Simulation summary

At the r2SCAN level, Ca1 F6 In1 V1 (space group P312) (+2% uniaxial strain along [0001], other dimensions held) shows a magnetic moment of 0.22 μB per atom. According to PBEsol, Fe5Si (space group P-62m) (on the lattice of Ni5Si) has a magnetic moment of 0.74 μB per atom. At the PBEsol+SOC level, CsCl-type PuSe shows a magnetic moment of 2.77 μB per atom. At the HSE06 level, Fe1 O6 Pb2 Sb1 (space group Fm-3m) (remark: not the ground state) shows a magnetic moment of 0.50 μB per atom. According to HSE06, MgCd2Ni2O5 (space group Cm) has a magnetic moment of 0.20 μB per atom. At the HISS level, Fe1 Ni7 (space group P-6m2) shows a magnetic moment of 1.13 μB per atom. At the vdW-DF-C09 level, Ni1 Pt3 (space group P4/mmm) (-0.8% uniaxial strain along [001]) shows a magnetic moment of 0.28 μB per atom. At the r2SCAN level, Mn1 Te1 (space group P6<sub>3</sub>/mmc) (+1% biaxial strain in the (0001) plane) shows a magnetic moment of 0.00 μB per atom. At the PBEsol level, Na2MnSnO4 (space group P2/m) (spins alternating (001) planes) shows a magnetic moment of 0.00 μB per atom. At the PBEsol+SOC level, C2 N2 Ni1 S1 Se1 (space group Cm) (spins up-up-down) shows a magnetic moment of 0.10 μB per atom. At the PBEsol level, As2 La2 Mn1 Se2 Zn1 (space group P-4m2) (remark: not the ground state) shows a magnetic moment of 0.00 μB per atom. According to DD-RSH-CAM, C5 Cu1 N6 O1 Os1 (space group I4mm) has a magnetic moment of 0.07 μB per atom. According to PBEsol, Co4 Cr3 Fe1 (space group I4/mmm) (remark: doubtful) has a magnetic moment of 0.00 μB per atom. At the PBEsol level, Mn1 Sb4 Se8 (space group R-3m) shows a magnetic moment of 0.29 μB per atom. At the MN15-L level, CsCl-type CoSi (spins alternating (111) planes) shows a magnetic moment of 0.00 μB per atom. At the r2SCAN level, Mn1 Nd2 O4 (space group I4/mmm) (on the lattice of Nd2CuO4) (remark: doubtful: a control may not isolate what it is meant to, or may not be quite as described) shows a magnetic moment of 1.56 μB per atom.